Within rev-vdW-DF2, the band of the antisymmetric W-F stretch of F bonded to W (one mode per cell) at the reacting site after the step WF6 → WF5* + F* on Ru(0001) with 0.25 ML of O in hcp hollows, (2×2) (slab model with a cell area of 1.0 nm²) (remark: the product may have lower forms) is found to have a mean length of the stretching bonds of 1.847 Å.
The band of the symmetric C-H stretch of CH3 bonded to N (one mode per cell) at the reacting site after the step O-H* + (O)2Hf(NEtMe)2* → (O)3Hf(NEtMe)* + HNEtMe (earlier: Hf(NEtMe)4 binds at O-H and loses NEtMe as HNEtMe, then the grafted group loses NEtMe as HNEtMe to another O-H) on amorphous SiO2 surface carrying 4.1 × 10¹⁴ OH/cm² (slab model with a cell area of 1.5 nm²) was studied in rev-vdW-DF2 (remark: one small patch, and a learned potential made the glass; the product may have lower forms), where its mean length of the stretching bonds equals 1.106 Å.